Computed values

ωB97X-D3(BJ) run on exit-channel complex of the gas-phase WOCl4 + CH3 → WOCl3 + CH3Cl abstraction, spin multiplicity 2 finished: S − S(separated reactants) at 298 K and 1 bar = -118.9 J/(mol K), net Hirshfeld charge on the first reactant moiety = -0.17 e, total spin population on the atoms of the first reactant = 1.00
ωB97X-D3(BJ) run on the reactant complex of the gas-phase addition Mo((CH3)3CN)2(N(CH3)2)2 + H2O → Mo((CH3)3CNH)((CH3)3CN)(N(CH3)2)2(OH), singlet finished: S − S(separated reactants) at 298 K and 1 bar = -136.6 J/(mol K), net Hirshfeld charge on the first reactant moiety = 0.07 e